First-principles data

compound & space group & system & theory & ΔE_ads of undissociated NH3 at the r²SCAN level [eV] \\
\hline
orthorhombic Lu2Cu2Ga3 & Cmmm, No. 65 & (010) surface & r²SCAN & -1.07 \\
cubic Eu3PbO & Pm-3m, No. 221 & (100) surface & r²SCAN & -0.56 \\
cubic perovskite potassium metatantalate & - & (100) surface & r²SCAN & -0.74 \\
La4Co2Sn5 & Amm2 & (001) surface & r²SCAN & -0.71 \\
orthorhombic CaCo2Ga3 & Cmcm, No. 63 & (100) surface & r²SCAN & -0.84 \\
tetragonal ScCoC2 & P4/nmm, No. 129 & (111) surface & r²SCAN & -1.03 \\
α-ThSi2-type lanthanum digermanide & - & (112) surface & r²SCAN & -0.88 \\
Heusler ScNi2Ga & - & (110) surface & r²SCAN & -1.10 \\